Simulation summary

PBEsol ΔSCF on r2SCAN+rVV10 geometries gives a C atom (in a molecule with no bond to the surface; bonded to 4 C) of intact adsorbed tBuCOOH on amorphous SiO2 with 4.1 OH per nm² (coverage 0.69 per nm²) (remark: not checked against measurements; one small patch, and a learned potential made the glass; the surface is metastable, as it has a lower form) a core-level C 1s binding-energy shift (relative to C bonded to 4 C in gaseous tBuCOOH) of -0.39 eV.